DFT results

Within ωB97M-V/SMD//B3LYP-D4, the second transition state (TS2) of Ga–As bond oxidation by Br2 in water, GaCl2(H2O)–AsH2 GaAs model cluster (3 further explicit waters, etchant at 1 mol/L, multistep oxidation; at this point: Ga-As breaks) is found to have a Wiberg bond index of the Ga–As bond to the leaving group of 0.10, an IAO charge on the central Ga atom of 1.04 e and an IAO charge on the leaving As of 0.39 e.
Within ωB97M-V/SMD//B3LYP-D4, the first-formed intermediate in the aqueous reaction of HF with the GaAs model cluster Ga(OH)2(H2O)-AsH2 that cleaves the gallium–arsenic bond (6 further explicit waters, etchant at 1 mol/L, a path on which the metal first binds the new group; at this point: with the bond whole and a new group other than water on the metal) is found to have a Wiberg bond index of the Ga–As bond to the leaving group of 0.98, an IAO charge on the central Ga atom of 1.10 e, an IAO charge on the leaving As of -0.11 e and a Wiberg bond index of the newly formed Ga–F bond of 0.52.